First-principles data

Formula & Symmetry & System & Method & Remark & Result \\
\hline
AuAg8In3 & P3m1 & Li(Ag) (site 7 of 8), 1/32 substitution & HSE & doubtful & density of states within about 0.4 eV of the Fermi energy 0.208 states/eV per atom \\
Ba4Ni4SiGe7 & Cm & - & GGA-PBEsol & - & density of states within about 0.4 eV of the Fermi energy 0.615 states/eV per atom; modulus of rigidity (Hill average) 37.27 GPa; VRH-averaged elastic modulus E 95.67 GPa; highest Γ-point phonon frequency of the simulation cell 293.8 cm-1; ΔE_mix vs. Cmcm BaNiGe2 and Cmcm BaNiSi2 6.172 meV/atom; Poisson's ratio (Voigt–Reuss–Hill average) 0.284 \\